Computed values

compound  symmetry  case  method  remark  result
an isolated pair of neutral Tc and Ag atoms  -  lowest electronic state found, classical scattering by the repulsive part of the potential, Tc striking Ag at rest, by laboratory energy  scalar-relativistic r2SCAN  not checked against measurements  stopping cross section due to elastic nuclear collisions at 191 eV 461 eV Å²; stopping cross section due to elastic nuclear collisions at 572 eV 890 eV Å²; stopping cross section due to elastic nuclear collisions at 1908 eV 1730 eV Å²; stopping cross section due to elastic nuclear collisions at 5723 eV 2840 eV Å²
c-[CCH2CH2CHCHCHCH2CH]* + O* → c-[CCCH2CH2CHCHCHCH2]* + OH* on Rh(211)  -  -  rev-vdW-DF2  not checked against measurements  reaction energy for separately adsorbed reactants and products -0.69 eV
gas-phase oxidative addition Ru(CH3)Cp(CO) + HI → RuH(CH3)CpI(CO)  -  -  ωB97X-D3(BJ)  -  d(I–H) of the broken bond in the product 2.54 Å; residual I···H Mayer bond order in the product after cleavage of that bond 0.04; Ru–I internuclear separation for the product's new bond 2.66 Å; Mayer bond order between the newly bonded Ru and I atoms in the product 0.90; Ru–H internuclear separation for the product's new bond 1.57 Å; Mayer bond order between the newly bonded Ru and H atoms in the product 0.76
reaction Al(CH3CH(CH2)CH3)2(acac)* → Al(CH3CH(CH2)CH3)(acac)* + CH3CH(CH2)CH3* on Al-terminated θ-CuAl2(001)  -  acac: acetylacetonate  harmonic transition-state theory on RPBE//rev-vdW-DF2  the saddle has no imaginary mode on a rigid slab  log10(kf/s⁻¹) at 200 °C 4.7; log10(kf/s⁻¹) at 300 °C 6.1; log10(kf/s⁻¹) at 400 °C 7.1; log10 of the reverse reaction rate per site in s⁻¹ at unit coverages and 300 °C -0.6; base-10 logarithm of the reactive sticking coefficient at 300 °C -16.0
Ru  P63/mmc  interstitial C, 96-site supercell  r2SCAN meta-GGA  not checked against measurements  stabilization energy relative to C sitting off-center in the Ru vacancy (positive if more stable, any replaced atom going to the bulk) 1.87 eV
gaseous Rh(MeCp)(CO)2  -  name: dicarbonyl(methylcyclopentadienyl)rhodium  ωB97M-V//ωB97X-D3(BJ)  -  E(cation//cation) − E(cation//neutral) -0.39 eV
Ni interstitial inside the layer of free-standing monolayer 1T-PtSe2  -  -  rev-vdW-DF2  not checked against measurements  binding energy of the free neutral atom to the sheet (positive if bound) 2.64 eV
CuAu-type As2GaIn  -  H(i)–V(As) center, q = +2, mostly random alloy modeled by alternating In/Ga (001) layers  r2SCAN meta-GGA  -  In Bader charge averaged over 2 atoms located 2.2 Å from the center of the defect 0.74 e; Ga Bader charge averaged over 2 atoms located 3.4 Å from the center of the defect 0.62 e; As Bader charge averaged over 6 atoms located 4.0 Å from the center of the defect -0.68 e; As Bader charge averaged over 4 atoms located 4.4 Å from the center of the defect -0.69 e; Bader atomic charge at a single Ga site (distance to defect centre: 4.6 Å) 0.68 e
p(2×1)-O/Mo(110) (0.5 ML, threefold hollow)  -  C atom (bonded to 3 H and Ga; one of 2 alike) of intact adsorbed GaMe3, surface coverage 0.89 nm⁻²  r2SCAN+rVV10  at best metastable, as a reacted form is lower  interatomic distance between bonded C and H atoms 1.09 Å; interatomic distance between bonded C and Ga atoms 1.95 Å; z coordinate relative to the highest non-hydrogen atom of the slab without adsorbate 2.8 Å
bare TiN(100) surface  -  reaction [C5H4N]* + MoO2Cl2 → Cl* + [C5H4N]MoO2Cl* at a full inhibitor layer of pyridine (bound by pyridine → C5H4N* + ½ H2; 4.5 per nm²), less one molecule per cell,, supercell area 1.78 nm², p_gas = 10 Pa  transition-state theory on optB88-vdW//r2SCAN+rVV10  not checked against measurements; from a constrained structure, not a true saddle; the adsorbed precursor is ionized, so this holds only at about one per cell; the top may be a constrained point on the way into the layer; with estimated vibrations  common logarithm of the forward reaction rate coefficient (per second, from the adsorbed state) at 400 °C 5.1
bare α-Al2O3(0001)  -  ordered monolayer of the sulfonic acid C8H18O3S (R-SO3H → RSO3* + H*, R = octyl, H* on a surface anion), 3.41 molecules per nm², 2 per cell  r2SCAN+rVV10 on rev-vdW-DF2 geometries  this kind of calculation missed its lab check; such changes were mostly too negative  ΔΦ (vacuum level shift, no band bending) 0.04 eV
elementary step SiFN(CH3)2* → SiN(CH3)2* + F* over the silicon-terminated (021) facet of C49-phase TiSi2 (axis convention a < c < b)  -  -  rev-vdW-DF2  this method missed its lab check  activation barrier relative to the adsorbed reactant 0.86 eV
CsCl-type LuPd  -  r²SCAN geometry  LAK  -  ballistic-limit conductance per cross-sectional area, current crossing the (001) plane 0.794 ×10¹⁵ S/m²; ballistic-limit conductance per cross-sectional area, current crossing the (110) plane 0.901 ×10¹⁵ S/m²; ballistic-limit conductance per cross-sectional area, current crossing the (111) plane 0.944 ×10¹⁵ S/m²
dissociation of GeH2FCl into GeH2Cl and F in the gas phase  -  -  B2GP-PLYP-D3(BJ)//ωB97X-D3(BJ)  not checked against measurements  bond cleavage energy at 0 K 5.38 eV
quartz (O2Si)  P3_221, trigonal  Cu(i)–S(O) center, charge state +1  r2SCAN meta-GGA  such values missed their lab check; the frozen core may make Si's shifts 10 to 20% too large  initial-state shift in Si 2p core-electron binding energy (ΔCEBE) from its perfect-crystal value, for a single atom 2.2 Å from the defect center 1.31 eV; initial-state shift in Si 2p core-electron binding energy (ΔCEBE) from its perfect-crystal value, for a single atom 2.3 Å from the defect center 1.01 eV; initial-state shift in Si 2p core-electron binding energy (ΔCEBE) from its perfect-crystal value, for a single atom 3.5 Å from the defect center 1.23 eV; initial-state shift in Si 2p core-electron binding energy (ΔCEBE) from its perfect-crystal value, for a single atom 4.0 Å from the defect center 1.09 eV
aqueous cleavage of the Ga-O bond of Ga(OH)2(H2O)-OSn(OH)3 (a cluster model of an oxide of In, Ga, Zn or Sn, such as IGZO or ITO) by oxalic acid  -  3 additional explicit waters, etchant concentration 1 mol/L, via initial coordination of the entering group to the metal  ωB97M-V/SMD//B3LYP-D4  this method missed its lab check; the metal has fewer neighbors than in many solids, so may react far more easily than its film; the metal may hold too few waters; ωB97M-V's barriers on metals are below measured ones; forms with a further bridge, which can be much lower, were left out  ΔG‡(25 °C, largest rise from reactants or any earlier minimum) 61.2 kJ mol⁻¹; log10 of the Eyring rate constant per bond (s⁻¹) at 25 °C and 1 M etchant 2.1
hydroxylated m-HfO2(-111) slab with 2.3 singly coordinated and 2.3 bridge-bonded OH groups per nm² of surface  -  C atom (in C5H7O2; bonded to O and 2 C; one of 2 alike) of reacted acetylacetone (enol) (split into C5H7O2 (on Hf) and H (on O)), surface coverage 0.76 nm⁻²  r2SCAN ΔSCF on r2SCAN+rVV10 geometries  its lab check passed, but had no case like this; other products may be lower; less sure, as electrons probably drifted into a level that the hole pulls down  C 1s binding energy (referenced to the vacuum level of the adsorbate-free surface, calibrated to one measured line) 292.25 eV
free pair of neutral manganese and yttrium atoms  -  best candidate found for the electronic ground state  scalar-relativistic r2SCAN  -  highest occupied molecular orbital (HOMO) energy at r = 1.2 Å -3.25 eV; highest occupied molecular orbital (HOMO) energy at r = 1.3 Å -2.67 eV; highest occupied molecular orbital (HOMO) energy at r = 1.4 Å -2.29 eV; highest occupied molecular orbital (HOMO) energy at r = 1.5 Å -3.09 eV; highest occupied molecular orbital (HOMO) energy at r = 1.6 Å -3.30 eV; highest occupied molecular orbital (HOMO) energy at r = 1.8 Å -3.24 eV
first transition state in the aqueous oxidation of the Si-Si bond of Si(SiH3)(OH)F-SiH3 (a cluster model of silicon) by HO2⁻  -  3 further explicit waters, etchant at 1 mol/L, multistep oxidation; at this point: Si-O forms and 2 H transfers  B3LYP-D4/C-PCM  -  internuclear distance of the scissile Si–Si bond to the leaving group 2.347 Å; imaginary frequency magnitude 720 cm-1; incipient Si–O bond length 2.625 Å; angle between the forming bond and the leaving-group bond 71 °
amorphous Si3N4 with 4.3 NH2 and 4.3 NH per 100 Å² of surface  -  Mo(CO)6 adsorbed on a full inhibitor layer of butanoic acid (bound by nPrCOOH + NH2* → C4H7O2* + NH3; 4.3 per nm²), cell footprint 1.16 nm²  transition-state theory on ωB97M-V//r2SCAN+rVV10  not checked against measurements; one patch of a glass that a learned potential made; the slab has a lower form; with estimated vibrations  Arrhenius activation energy of molecular desorption at 250 °C 0.47 eV; common logarithm of k_des in s⁻¹ for the molecularly adsorbed species leaving intact at 150 °C 10.8; common logarithm of k_des in s⁻¹ for the molecularly adsorbed species leaving intact at 250 °C 11.9; common logarithm of k_des in s⁻¹ for the molecularly adsorbed species leaving intact at 350 °C 12.6
first intermediate in the aqueous cleavage of the Si-O bond of Si(OSiH3)2(OH)-OSiH3 (a cluster model of SiO2) by HF with H3O⁺  -  3 further explicit waters, etchant at 1 mol/L, its parts already together, associative path; at this point: adduct  B3LYP-D4/C-PCM  -  internuclear distance of the scissile Si–O bond to the leaving group 1.657 Å; new Si–F bond length 1.735 Å; entering group–reaction centre–leaving group bond angle 91 °
atomic O adsorbed on fluorinated bixbyite In2O3(111), with 10.1 F per nm²  -  coverage of 0.56 nm⁻²  ωB97M-V//r2SCAN+rVV10  not checked against measurements; one of several forms of this termination; a bond of the surface opens  adsorption energy, defined as E(adsorbate/surface) − E(surface) − E(free adsorbate) -1.64 eV; energy of adsorption from half an isolated O2 molecule 1.03 eV
non-crystalline InGaZnO4 formed by cooling at 270 kelvin per picosecond  -  O atom (neighbours Ga at 1.84 Å (which has 4 O), Ga at 1.92 Å (4 O), In at 2.24 Å (5 O), In at 2.46 Å (6 O); 3.13 Å from the defect) at an O vacancy (charge +2; the missing O was bonded to 1 In, 1 Ga and 1 Zn; nearest metals Zn at 1.7 Å, In at 2.1 Å, Ga at 2.9 Å, Zn at 3.2 Å and Zn at 3.5 Å), broadening width 1 eV, energies corrected to reproduce the experimental peak in ZnO  r2SCAN with a full core hole  not checked against measurements; a learned potential made the glass; includes a lasting rearrangement of the glass  O K-edge XANES peak height (absolute cross section, peak 1 of 4) 1.14 Mb; O K-edge XAS peak cross-section (peak 2 of 4) 0.81 Mb; O K-edge NEXAFS cross section at the 3rd of 4 maxima 0.53 Mb; O K-edge XAS peak cross-section (peak 4 of 4) 0.42 Mb
reaction PtCl2(CO)2(g) + H2(g) → Pt(s) + 2 CO(g) + 2 HCl(g)  -  -  RPBE//rev-vdW-DF2  this method missed its lab check, putting depositions too far uphill  electronic reaction energy ΔEr 1.24 eV; reaction free energy ΔG(T = 200 °C, pi = 1 bar for each gas) -0.20 eV; reaction free energy ΔG(T = 300 °C, pi = 1 bar for each gas) -0.48 eV; reaction free energy ΔG(T = 400 °C, pi = 1 bar for each gas) -0.75 eV
an isolated pair of neutral K and Mo atoms  -  lowest electronic state found  scalar-relativistic r2SCAN  -  highest occupied molecular orbital (HOMO) energy at r = 0.25 Å -5.29 eV; highest occupied molecular orbital (HOMO) energy at r = 0.3 Å -5.55 eV; highest occupied molecular orbital (HOMO) energy at r = 0.35 Å -4.90 eV; highest occupied molecular orbital (HOMO) energy at r = 0.4 Å -4.41 eV; highest occupied molecular orbital (HOMO) energy at r = 0.45 Å -4.21 eV; highest occupied molecular orbital (HOMO) energy at r = 0.5 Å -4.83 eV
beta-BMo  -  (110)-oriented single crystal, current direction [001], completely diffuse boundary scattering at the surfaces  r2SCAN + a Boltzmann size-effect model  not checked against measurements; its bulk resistivity comes from a calculation that missed its lab check  thin-film resistivity at 295 K and 5 nm thickness 16.2 μΩ·cm; thin-film resistivity at 295 K and 10 nm thickness 13.1 μΩ·cm; thin-film resistivity at 295 K and 20 nm thickness 11.5 μΩ·cm
monoclinic O2Zr  P2_1/c, monoclinic  point defect Tc(Zr), lowest-energy configuration for each charge state  r2SCAN meta-GGA  not checked against measurements  relaxation volume ΔV_rel of the -1 charge state, Fermi energy at the valence band edge 1.5 Å3; relaxation volume in charge state -1 with the Fermi level at the conduction band minimum 1.4 Å3
model native oxide of Cu: Cu2O(100), bridging OH coverage 5.6 per nm²  -  reaction O-H* + Ru(cymene)(chd) → O-Ru(chd)(cymene·H)* (Ru(cymene)(chd) = (1,3-cyclohexadiene)(p-cymene)ruthenium), cell footprint 1.43 nm²  r2SCAN+rVV10  -  d_H-C (new bond, product state) 1.10 Å; d_Ru-O (new bond, product state) 2.17 Å
Mo3Re2C  P4132  r2SCAN structure  PBEsol + Boltzmann transport with a constant relaxation time  the same calculation in r2SCAN missed its lab check on Hall coefficients for a constant mean free path  ordinary Hall coefficient R0 in the weak-field limit at 295 K (negative for electron-like carriers) -0.432 ×10⁻¹⁰ m³/C
SiH(NMe2)3 adsorbed on bare RuAl(110)  -  coverage 1.00 × 10¹⁴ cm⁻², molecular state  r2SCAN+rVV10  at best metastable, as a reacted form is lower in r2SCAN+rVV10  substrate deformation energy E_def,sub 0.23 eV; distortion energy of the adsorbate, E_dist,ads 0.84 eV; ΔE_int of the deformed adsorbate and slab -2.68 eV; dispersion component of the adsorption energy from the nonlocal correlation functional -0.82 eV
H-covered GaN(0001)-2×2 with N adatoms  -  neutral B atom on Ga's site, 1.05 nm² cell  r2SCAN+rVV10  this method missed its lab check; includes a rearrangement of the surface; the dopant has lost some of that site's bonds  segregation energy from the fifth atomic layer to the top atomic layer (a site that bears an adatom) (negative if favourable) 0.12 eV
gaseous SiCl2I  -  name: dichloroiodosilyl radical  B2GP-PLYP-D3(BJ)//ωB97X-D3(BJ)  not checked against measurements  ionisation energy (vertical) 8.61 eV; EA (vertical) 2.00 eV; electron affinity E(optimized neutral) − E(optimized anion) 2.98 eV; vertical detachment energy of the anion 3.64 eV